Q: What does LAK on r²SCAN geometries give for ZnSe (F-43m) with P replacing 3.12% of the Se atoms (6.9×10²⁰ cm⁻³) (periodic neutral impurities, r2SCAN lattice of the undoped host, spin-orbit coupling neglected) (remark: not checked against measurements)?
A: The VBM energy of the doped crystal relative to the pristine VBM, after alignment at the host cores is 0.132 eV, the spectral weight retained by the valence band edge is 89 %, the P-projected weight of the valence-band edge is 9.2 %, the energy shift of the bottom of the conduction band on doping, with the cores of the host atoms lined up is 0.080 eV, the retained spectral weight at the conduction band minimum (CBM) is 99 % and the P contribution to the conduction band minimum is 1.3 %.

Task: estimate the LAK on r²SCAN geometries result for InGaZnO4 (R3m) with Sc on 6.25% of the Ga sites (7.7×10²⁰ cm⁻³) (crystal with Ga and Zn in separate layers, periodic array of neutral dopants, at the undoped r2SCAN lattice, no spin-orbit coupling) (remark: not checked against measurements).
Answer: VBM energy of the doped crystal relative to the pristine VBM, after alignment at the host cores 0.001 eV, spectral weight retained by the valence band edge 99 %, Sc-projected weight of the valence-band edge 0.1 %, energy shift of the bottom of the conduction band on doping, with the cores of the host atoms lined up 0.076 eV, retained spectral weight at the conduction band minimum (CBM) 98 % and Sc contribution to the conduction band minimum 0.5 %

Task: estimate the r²SCAN result for Be-doped cubic BN (F-43m) with 6.25% of the B sites substituted (5.3×10²¹ cm⁻³) (periodic neutral impurities, r2SCAN lattice of the undoped host, spin-orbit coupling neglected) (remark: not checked against measurements).
Answer: VBM energy of the doped crystal relative to the pristine VBM, after alignment at the host cores 0.198 eV, spectral weight retained by the valence band edge 95 %, Be-projected weight of the valence-band edge 2.5 %, energy shift of the bottom of the conduction band on doping, with the cores of the host atoms lined up 0.207 eV, retained spectral weight at the conduction band minimum (CBM) 99 % and Be contribution to the conduction band minimum 3.1 %

Q: What does r²SCAN give for InAlP₂ (space group P-4m2) with 12.5% of the Al atoms replaced by Ge (1.4×10²¹ cm⁻³) (ordered alloy, periodically repeated neutral dopants, lattice constants fixed at the undoped r2SCAN values, no SOC) (remark: not checked against measurements)?
A: The VBM energy of the doped crystal relative to the pristine VBM, after alignment at the host cores is -0.028 eV, the spectral weight retained by the valence band edge is 99 %, the Ge-projected weight of the valence-band edge is 0.7 %, the valence band edge spin splitting (minority minus majority) is 0.029 eV, the energy shift of the bottom of the conduction band on doping, with the cores of the host atoms lined up is -0.037 eV and the retained spectral weight at the conduction band minimum (CBM) is 99 %.

Task: estimate the TASK on r²SCAN geometries result for bulk ZnTe (F-43m) in which P substitutes for 6.25% of the Te (N_P = 1.1×10²¹ cm⁻³) (periodically arranged neutral impurities, cell dimensions from r2SCAN+rVV10 for the undoped crystal, no spin-orbit interaction) (remark: not checked against measurements).
Answer: VBM energy of the doped crystal relative to the pristine VBM, after alignment at the host cores 0.082 eV, spectral weight retained by the valence band edge 97 %, P-projected weight of the valence-band edge 5.3 %, energy shift of the bottom of the conduction band on doping, with the cores of the host atoms lined up 0.046 eV, retained spectral weight at the conduction band minimum (CBM) 99 % and P contribution to the conduction band minimum 3.6 %

Task: estimate the LAK on r²SCAN geometries result for ZnSe (F-43m) with N replacing 1.56% of the Se atoms (3.4×10²⁰ cm⁻³) (periodic neutral impurities, r2SCAN lattice of the undoped host, spin-orbit coupling neglected) (remark: not checked against measurements).
Answer: VBM energy of the doped crystal relative to the pristine VBM, after alignment at the host cores 0.020 eV, spectral weight retained by the valence band edge 97 %, N-projected weight of the valence-band edge 2.2 %, energy shift of the bottom of the conduction band on doping, with the cores of the host atoms lined up -0.072 eV, retained spectral weight at the conduction band minimum (CBM) 96 % and N contribution to the conduction band minimum 1.6 %

Q: What does HSE06 on r²SCAN geometries give for diamond-structure Ge (Fd-3m) in which O replaces 1.56% of the atoms (N_O = 6.8×10²⁰ cm⁻³) (periodic array of neutral dopants, at the undoped r2SCAN lattice, site symmetry mm2, no spin-orbit coupling, conduction band edge taken at L) (remark: not checked against measurements; another form is close in energy, and other methods may prefer it)?
A: The VBM energy of the doped crystal relative to the pristine VBM, after alignment at the host cores is -0.132 eV, the spectral weight retained by the valence band edge is 75 %, the O-projected weight of the valence-band edge is 1.2 %, the energy shift of the bottom of the conduction band on doping, with the cores of the host atoms lined up is 0.056 eV, the retained spectral weight at the conduction band minimum (CBM) is 81 % and the O contribution to the conduction band minimum is 0.3 %.

Task: estimate the r²SCAN result for ZnTe (F-43m) with N replacing 1.56% of the Te atoms (2.8×10²⁰ cm⁻³) (periodically arranged neutral impurities, cell dimensions from r2SCAN+rVV10 for the undoped crystal, no spin-orbit interaction) (remark: not checked against measurements).
Answer: VBM energy of the doped crystal relative to the pristine VBM, after alignment at the host cores -0.005 eV, spectral weight retained by the valence band edge 97 %, N-projected weight of the valence-band edge 0.7 %, energy shift of the bottom of the conduction band on doping, with the cores of the host atoms lined up -0.327 eV, retained spectral weight at the conduction band minimum (CBM) 53 % and N contribution to the conduction band minimum 4.8 %

Q: What does TASK on r²SCAN geometries give for InAlP2 (P-4m2) with Sn on 6.25% of the Al sites (6.8×10²⁰ cm⁻³) (ordered alloy, periodic array of neutral dopants, at the undoped r2SCAN lattice, no spin-orbit coupling) (remark: not checked against measurements)?
A: The VBM energy of the doped crystal relative to the pristine VBM, after alignment at the host cores is -0.020 eV, the spectral weight retained by the valence band edge is 99 %, the Sn-projected weight of the valence-band edge is 0.5 %, the valence band edge spin splitting (minority minus majority) is 0.023 eV, the energy shift of the bottom of the conduction band on doping, with the cores of the host atoms lined up is -0.032 eV and the retained spectral weight at the conduction band minimum (CBM) is 99 %.

Q: What does HSE06 on r²SCAN geometries give for bulk SiGe (F-43m) in which O substitutes for 6.25% of the Si (N_O = 1.5×10²¹ cm⁻³) (ordered alloy, periodic array of neutral dopants, at the undoped r2SCAN lattice, site symmetry mm2, no spin-orbit coupling) (remark: not checked against measurements; the host is distorted throughout the cell; another form is close in energy, and other methods may prefer it)?
A: The VBM energy of the doped crystal relative to the pristine VBM, after alignment at the host cores is -0.183 eV, the spectral weight retained by the valence band edge is 73 %, the O-projected weight of the valence-band edge is 2.6 %, the energy shift of the bottom of the conduction band on doping, with the cores of the host atoms lined up is 0.319 eV, the retained spectral weight at the conduction band minimum (CBM) is 76 % and the O contribution to the conduction band minimum is 2.9 %.

Q: What does LAK on r²SCAN geometries give for α-Ga2O3 (R-3c) with H on 1.04% of the O sites (6.5×10²⁰ cm⁻³) (periodic array of neutral dopants, at the undoped r2SCAN lattice, no spin-orbit coupling) (remark: not checked against measurements)?
A: The VBM energy of the doped crystal relative to the pristine VBM, after alignment at the host cores is -0.018 eV, the spectral weight retained by the valence band edge is 96 %, the H-projected weight of the valence-band edge is 0.0 %, the energy shift of the bottom of the conduction band on doping, with the cores of the host atoms lined up is 0.066 eV, the retained spectral weight at the conduction band minimum (CBM) is 97 % and the H contribution to the conduction band minimum is 0.7 %.

Q: What does r²SCAN give for InSb (F-43m) with C replacing 1.56% of the Sb atoms (2.3×10²⁰ cm⁻³) (periodically arranged neutral impurities, cell dimensions from r2SCAN+rVV10 for the undoped crystal, no spin-orbit interaction) (remark: not checked against measurements; the doped cell's gap is inverted)?
A: The VBM energy of the doped crystal relative to the pristine VBM, after alignment at the host cores is 0.004 eV, the spectral weight retained by the valence band edge is 98 %, the C-projected weight of the valence-band edge is 0.6 %, the energy shift of the bottom of the conduction band on doping, with the cores of the host atoms lined up is -0.124 eV, the retained spectral weight at the conduction band minimum (CBM) is 88 % and the C contribution to the conduction band minimum is 1.8 %.

Q: What does HSE06 on r²SCAN geometries give for ZnO (P63mc) with Bi on 2.78% of the Zn sites (1.2×10²¹ cm⁻³) (periodic array of neutral dopants, at the undoped r2SCAN lattice, no spin-orbit coupling) (remark: not checked against measurements)?
A: The VBM energy of the doped crystal relative to the pristine VBM, after alignment at the host cores is -0.013 eV, the spectral weight retained by the valence band edge is 92 %, the Bi-projected weight of the valence-band edge is 0.0 %, the energy shift of the bottom of the conduction band on doping, with the cores of the host atoms lined up is 0.222 eV, the retained spectral weight at the conduction band minimum (CBM) is 79 % and the Bi contribution to the conduction band minimum is 5.7 %.

Task: estimate the TASK on r²SCAN geometries result for rutile GeO₂ (P42/mnm) doped with F on 1.04% of the O sites (7.5×10²⁰ cm⁻³) (periodic neutral impurities, r2SCAN lattice of the undoped host, spin-orbit coupling neglected) (remark: not checked against measurements).
Answer: VBM energy of the doped crystal relative to the pristine VBM, after alignment at the host cores -0.027 eV, spectral weight retained by the valence band edge 98 %, F-projected weight of the valence-band edge 0.1 %, energy shift of the bottom of the conduction band on doping, with the cores of the host atoms lined up -0.072 eV, retained spectral weight at the conduction band minimum (CBM) 99 % and F contribution to the conduction band minimum 0.3 %

Q: What does TASK on r²SCAN+rVV10 geometries give for HfS₂ (P-3m1) with 5.56% of the S sites occupied by N (1.7×10²¹ cm⁻³) (layered bulk crystal, periodic neutral dopants, pristine r2SCAN+rVV10 cell, no SOC) (remark: not checked against measurements)?
A: The VBM energy of the doped crystal relative to the pristine VBM, after alignment at the host cores is -0.030 eV, the spectral weight retained by the valence band edge is 93 %, the N-projected weight of the valence-band edge is 0.6 %, the energy shift of the bottom of the conduction band on doping, with the cores of the host atoms lined up is 0.248 eV, the retained spectral weight at the conduction band minimum (CBM) is 85 % and the N contribution to the conduction band minimum is 0.8 %.

Q: What does LAK on r²SCAN geometries give for Br-doped cubic ZnS (F-43m) with 6.25% of the S sites substituted (1.6×10²¹ cm⁻³) (periodic neutral impurities, r2SCAN lattice of the undoped host, spin-orbit coupling neglected) (remark: not checked against measurements)?
A: The VBM energy of the doped crystal relative to the pristine VBM, after alignment at the host cores is -0.091 eV, the spectral weight retained by the valence band edge is 95 %, the Br-projected weight of the valence-band edge is 2.0 %, the energy shift of the bottom of the conduction band on doping, with the cores of the host atoms lined up is -0.084 eV, the retained spectral weight at the conduction band minimum (CBM) is 97 % and the Br contribution to the conduction band minimum is 1.9 %.

Q: What does r²SCAN give for SiGe (F-43m) with O replacing 1.56% of the Si atoms (3.7×10²⁰ cm⁻³) (ordered alloy, periodic dopants (q = 0, site sym. 3m), undoped r2SCAN cell, w/o SOC) (remark: not checked against measurements; another form is close in energy, and other methods may prefer it)?
A: The VBM energy of the doped crystal relative to the pristine VBM, after alignment at the host cores is -0.055 eV, the spectral weight retained by the valence band edge is 89 %, the O-projected weight of the valence-band edge is 0.8 %, the energy shift of the bottom of the conduction band on doping, with the cores of the host atoms lined up is 0.055 eV, the retained spectral weight at the conduction band minimum (CBM) is 89 % and the O contribution to the conduction band minimum is 0.7 %.

Task: estimate the TASK on r²SCAN+rVV10 geometries result for Sb-substituted 2H-MoSe₂ (P63/mmc, 1% of Se replaced, N_Sb = 3.2×10²⁰ cm⁻³) (layered bulk crystal, periodic neutral dopants, pristine r2SCAN+rVV10 cell, no SOC) (remark: not checked against measurements).
Answer: VBM energy of the doped crystal relative to the pristine VBM, after alignment at the host cores 0.040 eV, spectral weight retained by the valence band edge 97 %, Sb-projected weight of the valence-band edge 1.8 %, energy shift of the bottom of the conduction band on doping, with the cores of the host atoms lined up 0.007 eV, retained spectral weight at the conduction band minimum (CBM) 99 % and Sb contribution to the conduction band minimum 0.2 %

Q: What does LAK on r²SCAN geometries give for Y-doped cubic SrTiO₃ (Pm-3m) with 12.5% of the Sr sites substituted (2.1×10²¹ cm⁻³) (periodic neutral impurities, r2SCAN lattice of the undoped host, spin-orbit coupling neglected) (remark: not checked against measurements; forms that distort the whole host were lower)?
A: The VBM energy of the doped crystal relative to the pristine VBM, after alignment at the host cores is -0.100 eV, the spectral weight retained by the valence band edge is 98 %, the Y-projected weight of the valence-band edge is 0.2 %, the energy shift of the bottom of the conduction band on doping, with the cores of the host atoms lined up is 0.105 eV, the retained spectral weight at the conduction band minimum (CBM) is 99 % and the Y contribution to the conduction band minimum is 1.2 %.

Q: What does r²SCAN give for GaP (F-43m) with Si replacing 1.56% of the P atoms (3.9×10²⁰ cm⁻³) (periodic neutral impurities, r2SCAN lattice of the undoped host, spin-orbit coupling neglected) (remark: not checked against measurements)?
A: The VBM energy of the doped crystal relative to the pristine VBM, after alignment at the host cores is 0.114 eV, the spectral weight retained by the valence band edge is 85 %, the Si-projected weight of the valence-band edge is 4.9 %, the energy shift of the bottom of the conduction band on doping, with the cores of the host atoms lined up is 0.021 eV, the retained spectral weight at the conduction band minimum (CBM) is 99 % and the Si contribution to the conduction band minimum is 0.3 %.

Task: estimate the LAK on r²SCAN geometries result for diamond-structure Si (Fd-3m) in which O replaces 0.781% of the atoms (N_O = 3.9×10²⁰ cm⁻³) (non-SOC calculation, ordered array of charge-neutral dopants, local symmetry C_2v, undoped lattice constants from r2SCAN) (remark: not checked against measurements).
Answer: VBM energy of the doped crystal relative to the pristine VBM, after alignment at the host cores -0.033 eV, spectral weight retained by the valence band edge 91 %, O-projected weight of the valence-band edge 0.6 %, energy shift of the bottom of the conduction band on doping, with the cores of the host atoms lined up -0.002 eV, retained spectral weight at the conduction band minimum (CBM) 90 % and O contribution to the conduction band minimum 0.8 %

Task: estimate the r²SCAN result for Si3Ge (P-4m2) with N on 0.521% of the Si sites (1.9×10²⁰ cm⁻³) (ordered alloy, periodic array of neutral dopants, site beside 4 Si, at the undoped r2SCAN lattice, site symmetry m, no spin-orbit coupling) (remark: not checked against measurements).
Answer: VBM energy of the doped crystal relative to the pristine VBM, after alignment at the host cores -0.004 eV, spectral weight retained by the valence band edge 93 %, N-projected weight of the valence-band edge 0.5 %, valence band edge spin splitting (minority minus majority) -0.013 eV, energy shift of the bottom of the conduction band on doping, with the cores of the host atoms lined up 0.005 eV and retained spectral weight at the conduction band minimum (CBM) 99 %

Task: estimate the r²SCAN result for anatase TiO2 (I41/amd) with Ta on 1.56% of the Ti sites (4.6×10²⁰ cm⁻³) (periodic array of neutral dopants, at the undoped r2SCAN lattice, no spin-orbit coupling) (remark: not checked against measurements).
Answer: VBM energy of the doped crystal relative to the pristine VBM, after alignment at the host cores -0.025 eV, spectral weight retained by the valence band edge 100 %, Ta-projected weight of the valence-band edge 0.0 %, energy shift of the bottom of the conduction band on doping, with the cores of the host atoms lined up 0.009 eV, retained spectral weight at the conduction band minimum (CBM) 100 % and Ta contribution to the conduction band minimum 0.6 %

Task: estimate the r²SCAN result for GaP (F-43m) with Ge replacing 1.56% of the Ga atoms (3.9×10²⁰ cm⁻³) (periodic neutral impurities, r2SCAN lattice of the undoped host, spin-orbit coupling neglected) (remark: not checked against measurements; its carriers are neither clearly free nor bound).
Answer: VBM energy of the doped crystal relative to the pristine VBM, after alignment at the host cores -0.017 eV, spectral weight retained by the valence band edge 100 % and Ge-projected weight of the valence-band edge 0.2 %

Q: What does r²SCAN give for BP (F-43m) with O on 1.56% of the P sites (6.7×10²⁰ cm⁻³) (periodic array of neutral dopants, at the undoped r2SCAN lattice, site symmetry 3m, no spin-orbit coupling) (remark: not checked against measurements)?
A: The VBM energy of the doped crystal relative to the pristine VBM, after alignment at the host cores is -0.057 eV, the spectral weight retained by the valence band edge is 88 %, the O-projected weight of the valence-band edge is 1.0 %, the valence band edge spin splitting (minority minus majority) is 0.028 eV, the energy shift of the bottom of the conduction band on doping, with the cores of the host atoms lined up is -0.018 eV and the retained spectral weight at the conduction band minimum (CBM) is 61 %.

Q: What does LAK on r²SCAN geometries give for β-Ga₂O₃:Ta (C2/m) with [Ta] = 1.6×10²¹ cm⁻³ (4.17% of the Ga sites) (uncharged dopants in a regular array, each next to 6 oxygen atoms, r2SCAN lattice as before doping, mirror-only site symmetry, SOC ignored) (remark: not checked against measurements)?
A: The VBM energy of the doped crystal relative to the pristine VBM, after alignment at the host cores is -0.078 eV, the spectral weight retained by the valence band edge is 94 %, the Ta-projected weight of the valence-band edge is 0.0 %, the valence band edge spin splitting (minority minus majority) is 0.001 eV, the energy shift of the bottom of the conduction band on doping, with the cores of the host atoms lined up is -0.022 eV and the retained spectral weight at the conduction band minimum (CBM) is 56 %.

Q: What does r²SCAN on r²SCAN+rVV10 geometries give for 2H-WSe2 (P63/mmc) with Sb on 6.25% of the Se sites (2.0×10²¹ cm⁻³) (bulk layered crystal, periodic array of neutral dopants, at the undoped r2SCAN+rVV10 lattice, no spin-orbit coupling) (remark: not checked against measurements)?
A: The VBM energy of the doped crystal relative to the pristine VBM, after alignment at the host cores is 0.124 eV, the spectral weight retained by the valence band edge is 95 %, the Sb-projected weight of the valence-band edge is 5.3 %, the valence band edge spin splitting (minority minus majority) is 0.032 eV, the energy shift of the bottom of the conduction band on doping, with the cores of the host atoms lined up is 0.029 eV and the retained spectral weight at the conduction band minimum (CBM) is 96 %.

Task: estimate the TASK on r²SCAN geometries result for rutile GeO₂ (P42/mnm) with a 4.17% Sn fraction on the Ge sublattice (1.5×10²¹ cm⁻³) (periodic neutral impurities, r2SCAN lattice of the undoped host, spin-orbit coupling neglected) (remark: not checked against measurements).
Answer: VBM energy of the doped crystal relative to the pristine VBM, after alignment at the host cores -0.019 eV, spectral weight retained by the valence band edge 99 %, Sn-projected weight of the valence-band edge 0.0 %, energy shift of the bottom of the conduction band on doping, with the cores of the host atoms lined up 0.078 eV, retained spectral weight at the conduction band minimum (CBM) 99 % and Sn contribution to the conduction band minimum 2.0 %